DFT results

Within DFT (r2SCAN), BiPtO3 (P21/m) is found to have a mh* at 11° from [10−1] of 1.1 m_0, an effective hole mass parallel to b of 1.8 m_0 and a mh* at 6° from [101] of 2.1 m_0.
Within DFT (r2SCAN), NiSnZn (P4/nmm, No. 129) is found to have an intraband plasma frequency of 6.16 eV, a root-mean-square Fermi velocity of 6.90 ×10⁵ m/s, a ρλ of 9.35 ×10⁻¹⁶ Ω m², a min. plasma freq. of 6.14 eV, a maximum Drude plasma frequency of 6.18 eV and a ρλ product along the best axis of 9.01 ×10⁻¹⁶ Ω m².
Within DFT (r2SCAN), PdTe (R3m) is found to have an interband part of Im ε(ω) at a photon energy of 3 eV of 6.7 and an interband part of Im ε(ω) at a photon energy of 5 eV of 6.8.
Within DFT (r2SCAN), Co3Ni2 (P4/mmm, No. 123) is found to have a calculated energy gap of 0.00 eV.
HoLiSn (P6_3mc, No. 186) was studied in DFT (r2SCAN), where its resistivity–mean free path product along the worst axis equals 70.4 ×10⁻¹⁶ Ω m².
Within r2SCAN+U, Cr2RhPuO8 (Cmmm) is found to have an on-site magnetic moment m_Cr of 2.26 Bohr magnetons, an on-site magnetic moment m_Rh of -0.31 Bohr magnetons and an on-site magnetic moment m_Pu of 2.46 Bohr magnetons.
Within r2SCAN+rVV10 shifted to the HSE06 gap, Pb5Cu2(CO3)(SO4)3(OH)6 (Pmn2_1, No. 31) is found to have a direct absorption edge (α = 1 μm⁻¹) of 4.38 eV, a calculated energy difference ΔE (absorption onset minus band gap) of 0.03 eV, a direct absorption edge (α = 10 μm⁻¹) of 6.89 eV, a coefficient of direct absorption for 589 nm light of 0.00 per μm and a η_max of an ideal 0.5 μm thick solar cell (direct transitions only) of 0.0 %.
NdPt2Si2 (P4/nmm, No. 129) was studied in DFT (r2SCAN), where its optical reflectivity R at 450 nm equals 35 %, its optical reflectivity R at 550 nm equals 44 %, its optical reflectivity R at 633 nm equals 46 % and its optical reflectivity R at 650 nm equals 47 %.
F6KRu (R-3m, No. 166) was studied in DFT (r2SCAN), where its net spin moment equals 0.00 μB/atom.
Within DFT (r2SCAN), In3Nb12Si (Pmmm, No. 47) is found to have an optical reflectivity R at 450 nm of 55 %, an optical reflectivity R at 550 nm of 56 %, an optical reflectivity R at 633 nm of 58 % and an optical reflectivity R at 650 nm of 58 %.
Within DFT (r2SCAN), Ag5Se (P-62m) is found to have a real part of the dielectric function at 633 nm of 2.0 and an ε2 at 633 nm of 16.
Within DFT (r2SCAN), Ca3Au (Cmcm) is found to have an interband part of Im ε(ω) at a photon energy of 3 eV of 1.9 and an interband part of Im ε(ω) at a photon energy of 5 eV of 3.8.